Computed values

We ran DFT-r2SCAN on a (110) film of S₃Ta₂ (about 11 Å thick, with Mo for the outermost Ta) and found that its net magnetic moment is 0.05 μB/atom.
We ran DFT (LDA) on Ag₄In₄SeTe₇ (space group #1) (remark: doubtful: it includes the strain energy of another functional's geometry) and found that its formation energy is -0.08 eV/atom.